compound; space group; case; method; remark; result
Y6MnAs2; P31m; P substituting for As, 1 in 6; hybrid DFT (HSE06); -; "density of states within about 0.4 eV of the Fermi level 0.380 states/eV per atom; spin polarisation near the Fermi level -7.50 %; net spin moment of the cell 4.255 μB; largest spin moment on one atom 3.934 μB"
Al1 Co5 Nb1 Ti1; #123; titanium-site vanadium, site fraction 1/4; DFT (r2SCAN); -; "density of states within about 0.4 eV of the Fermi level 0.524 states/eV per atom; spin polarisation near the Fermi level -2.03 %; net spin moment of the cell 4.309 μB; largest spin moment on one atom 1.320 μB"
S1 Se4 Te1 Zr3; #156; sulfur-site phosphorus, site fraction 1/4; rVV10; doubtful: the average over energy may be far from the value at the Fermi level itself, and can even change the other way; density of states within about 0.4 eV of the Fermi level 0.175 states/eV per atom
Mo1 Ni1 Pt1 V1; #47; vanadium-site niobium, site fraction 1/8; vdW-DF; -; density of states within about 0.4 eV of the Fermi level 0.891 states/eV per atom
Hf2 Nb1 O8 Ti1; #25; -; v2-sregTM; -; density of states within about 0.4 eV of the Fermi level 0.156 states/eV per atom
Te4 Ti5; #87; -; HSEsol; -; density of states within about 0.4 eV of the Fermi level 0.549 states/eV per atom
Ba5 Ga2 In1; #140; neutral interstitial argon atom, 32-atom host supercell; DFT (r2SCAN); -; density of states within about 0.4 eV of the Fermi level 0.952 states/eV per atom
Hf6RuAl2; P-62m; neutral Hf vacancy (13-fold site), 27-atom cell; AM05; -; density of states within about 0.4 eV of the Fermi level 0.978 states/eV per atom
Pd5 Ti2; #15; -; r2SCAN-L; -; density of states within about 0.4 eV of the Fermi level 0.719 states/eV per atom
Cd1 Pd2 Ti1; #123; -; DFT (r2SCAN); -; density of states within about 0.4 eV of the Fermi level 0.839 states/eV per atom
ordered PtSe1.2Te0.8; #164; platinum-site niobium (next to 3 Se and 3 Te), site fraction 1/20; r2SCAN+D3(BJ); -; density of states within about 0.4 eV of the Fermi level 0.347 states/eV per atom
Te8 Ti3 V1; #166; -; rVV10; -; "density of states within about 0.4 eV of the Fermi level 0.629 states/eV per atom; spin polarisation near the Fermi level 24.28 %; shear modulus (Hill average) 12.32 GPa; Young's modulus (Hill average) 32.55 GPa; elastic constant C11 65.86 GPa; elastic constant C12 20.30 GPa"
neptunium diboride (NpB2); #191; neutral boron vacancy defect, 24-atom host supercell; hybrid DFT (HSE06); -; "density of states within about 0.4 eV of the Fermi level 0.345 states/eV per atom; net spin moment of the cell 0.000 μB; largest spin moment on one atom 2.742 μB"
Cr6 La1 S8; #148; sulfur-site phosphorus (3-fold site), site fraction 1/16; hybrid DFT (HSE06); -; density of states within about 0.4 eV of the Fermi level 0.219 states/eV per atom
Cr3 Nb2 Si1; #194; neutral chromium vacancy defect, 36-atom host supercell; SCAN+rVV10; -; density of states within about 0.4 eV of the Fermi level 0.664 states/eV per atom
C1 N5 Ta2 W4; #156; tungsten-site titanium (site 1 of 4), 25% Ti-doped; DFT-LDA; -; density of states within about 0.4 eV of the Fermi level 0.340 states/eV per atom